First-principles data

clean TiN(100) surface, reaction [C4H9S]* + ZrCl4 → Cl* + [C4H9S]ZrCl3 at a full inhibitor layer of butanethiol (bound by BuSH → C4H9S* + ½ H2; 5.6 per nm²), A = 1.78 nm², P = 10 Pa by transition-state theory on r2SCAN+rVV10 (remark: not checked against measurements; in the adsorbed product the ligand only bridges to the surface; other bonds change too; the reference layer relaxed to a lower form; with estimated vibrations) -> log10 of the prefactor of desorption of the gaseous product in s⁻¹ (250 °C) 20.8, log10 of the rate constant of desorption of the gaseous product in s⁻¹ (250 °C) 9.7
hydroxylated monoclinic HfO2(-111), with 2.3 terminal OH and 2.3 bridging OH per nm², inhibitor layer of butanethiol (bound by BuSH + OH* → C4H9S* + H2O), 1.31 nm² cell by r2SCAN+rVV10 (remark: this method missed its lab check on layers' densities and losses; the full layer is unfavourable at 200 °C and 100 Pa) -> saturation coverage (until sites run out or further molecules gain over 0.7 eV less than the first) 3.8 molecules per nm²
NH2/H-terminated Si(100)-(2×1) (one of each per dimer, all NH2 on the same side of the dimer row), reaction N-H* + MoOCl4 → N-MoOCl3* + HCl, 1.18 nm² surface unit cell by HSE06-D3(BJ)//r2SCAN+rVV10 (remark: r2SCAN+rVV10 missed its lab check on barriers; an electron probably moves on adsorption; the path was followed in a higher electronic state) -> activation barrier (from the adsorbed state) 0.90 eV
amorphous Al2O3 with 7.2 OH per nm², bis(acetylacetonato)dicarbonylruthenium adsorbed, 2.22 nm² cell by transition-state theory on r2SCAN+rVV10 (remark: not checked against measurements; one patch of a glass that a learned potential made; the slab has a lower form) -> Arrhenius activation energy of molecular desorption (250 °C) 1.38 eV, log10 of the prefactor of molecular desorption in s⁻¹ (250 °C) 21.0, log10 of the rate constant of molecular desorption in s⁻¹ (150 °C) 4.6, log10 of the rate constant of molecular desorption in s⁻¹ (250 °C) 7.7, log10 of the rate constant of molecular desorption in s⁻¹ (350 °C) 9.8, log10 of the rate constant of molecular desorption in s⁻¹ (450 °C) 11.4
clean (110) facet of W, reaction [C6H5N]H* + SiH2(NEt2)2 → [C6H5N]SiH2(NEt2)* + HNEt2 (SiH2(NEt2)2 = bis(diethylamino)silane) at a full inhibitor layer of aniline (bound by aniline → C6H6N* + ½ H2; 2.7 per nm²), 1.48 nm² surface unit cell by rev-vdW-DF2//r2SCAN+rVV10 (remark: not checked against measurements; an unconfirmed saddle) -> transition-state energy (relative to the separated reactants) 1.00 eV, activation barrier (from the adsorbed state) 1.76 eV
amorphous SiO2 with 4.1 OH per 100 Å² of surface, reaction [C8H17O3P]H* + Hf(NMe2)4 → [C8H17O3P]Hf(NMe2)3* + HNMe2 (Hf(NMe2)4 = tetrakis(dimethylamido)hafnium) at a full inhibitor layer of octylphosphonic acid (bound by OctPO3H2 + OH* → PC8H18O3* + H2O; 4.1 per nm²), 1.45 nm² surface unit cell by r2SCAN+rVV10 (remark: not checked against measurements; a product has no bond to the surface, and might desorb; one patch of a glass that a learned potential made; the slab has a lower form) -> reaction energy (from the separated reactants to the adsorbed products) 0.90 eV
bare Cu(111), reaction C3H7O* → C3H7* + O* at a full inhibitor layer of isopropanol (bound by iPrOH → C3H7O* + ½ H2; 3.4 per nm²), 1.48 nm² cell by RPBE//r2SCAN+rVV10 (remark: r2SCAN+rVV10 missed its lab check on layers' densities and losses; the products may lie far above their lowest places) -> reaction energy (to the adsorbed products) 1.63 eV
uncovered WC(0001) terminated by W, reaction C4H12NSi* → CH3* + C3H9NSi* at a full inhibitor layer of (dimethylamino)trimethylsilane (bound by SiMe3(NMe2) → SiC4H12N* + CH3*; 1.1 per nm²), 0.88 nm² surface unit cell by transition-state theory on rev-vdW-DF2//r2SCAN+rVV10 (remark: r2SCAN+rVV10 missed its lab check on layers' densities and losses; with estimated vibrations) -> Arrhenius activation energy of the forward reaction (250 °C) 0.86 eV, log10 of the rate constant of the forward reaction in s⁻¹ (250 °C) 4.8, log10 of the forward rate per site in s⁻¹, ignoring the reverse reaction (250 °C) 4.8